First-principles data

amorphous In-Zn-O with In:Zn = 1:1, Zn atom (bonded to 3 O; to 4 O without the defect; 2.56 Å from the defect) at interstitial H (charge +1; as a hydroxyl; nearest metals In at 2.6 Å, Zn at 2.6 Å, In at 2.6 Å, In at 2.7 Å and In at 3.2 Å) by r2SCAN (remark: not checked against measurements; a learned potential made the glass; without the cell's charged background, about 0.2 eV higher per unit of positive charge; with the core hole its sign may differ) => initial-state Zn 1s binding energy relative to the average for zinc in the defect-free film 0.49 eV, Zn 1s binding energy shift in the initial-state approximation, relative to the same atom without the defect 0.29 eV
amorphous multicomponent oxide with In, Ga and Zn cations in a mole ratio of 3:2:1, O atom (bonded to 1 In and 2 Ga; 2.99 Å from the defect) at an O vacancy holding one H (charge -1; as H on metal; the missing O was bonded to 1 In and 2 Ga; nearest metals Ga at 1.8 Å, In at 2.4 Å, Ga at 2.8 Å, In at 3.4 Å and Ga at 3.5 Å) by r2SCAN (remark: not checked against measurements; a learned potential made the glass; it may ionize in a larger cell; metals trap two of the electrons, and in HSE06 such forms are almost never as stable as charge +1; without the cell's charged background, about 0.2 eV higher per unit of positive charge; with the core hole its sign may differ) => initial-state O 1s binding energy relative to the average for oxygen in the defect-free film -0.18 eV, O 1s binding energy shift in the initial-state approximation, relative to the same atom without the defect -0.05 eV